Computed values

Fe$_{3}$Rh(112) slab (I4/mmm, No. 139)
functional: r²SCAN
work function φ: 4.83 eV

Nb$_{7}$Zr(110) slab (P4/mmm, No. 123)
functional: r²SCAN
work function φ: 4.48 eV

Y2ZnAs4 (P-4m2), (112) surface
functional: GGA-PBEsol
work function φ: 4.40 eV

NTa$_{3}$(101) slab (Immm, No. 71)
functional: r2SCAN+rVV10
work function φ: 3.70 eV

Re$_{2}$TiW(11$\bar{2}$0) slab (R$\bar{3}$m, No. 166)
functional: GGA-PBEsol
work function φ: 4.87 eV

Ir4Si5 (P21/m), (110) surface
functional: r²SCAN
work function φ: 4.80 eV

CoNi$_{3}$(20$\bar{2}$1) slab (P6$_{3}$/mmc, No. 194)
functional: r²SCAN
work function φ: 4.75 eV

NbP$_{2}$(20$\bar{1}$) slab (C2/m, No. 12)
functional: GGA-PBEsol
work function φ: 5.03 eV

Be$_{2}$FeNi(210) slab (P4/mmm, No. 123)
functional: r²SCAN
work function φ: 4.41 eV

B$_{4}$SSc$_{3}$(11$\bar{2}$6) slab (P$\bar{6}$m2, No. 187)
functional: r²SCAN
work function φ: 3.52 eV

PtTe5 (P-3m1), (0001) surface
functional: r2SCAN+D4
work function φ: 4.35 eV

ThCu2Si2 (I4/mmm), (103) surface
functional: r²SCAN
work function φ: 3.78 eV